Simulation summary

harmonic transition-state theory on rev-vdW-DF2 predicts that the reaction H$_{2}$O* + Br* → HBr* + OH* on the Mo(110) surface (remark: this method missed its lab check on barriers) has a base-10 logarithm of the per-site forward rate constant in s⁻¹ at 200 °C and unit coverages of -0.4, a base-10 logarithm of the per-site forward rate constant in s⁻¹ at 300 °C and unit coverages of 1.9, a base-10 logarithm of the per-site forward rate constant in s⁻¹ at 400 °C and unit coverages of 3.5 and a log10 of the reverse rate coefficient in s⁻¹ per surface site at 300 °C, for unit coverages of the reacting species of 11.3.